DFT results

r²SCAN on r²SCAN+rVV10 geometries predicts that a surface Ir atom (bonded to 9 Ir, and to F of the adsorbate; 1.2 Å below the adsorbate-free surface's top heavy atom; one of 2 alike) beside intact adsorbed WF6 on Ir(111)-(2×2) with 0.25 ML of O in fcc sites (coverage = 0.98/nm2) (remark: partly dissociated, with a bond stretched by over 18%; a bond of the surface opens) has a Bader charge of Ir (ground state) of 0.24 e, a Bader charge of Ir (with the core hole, counting its charge) of 0.07 e and a range of the initial-state Ir 4f7/2 shifts over the like atoms (highest less lowest) of 0.23 eV.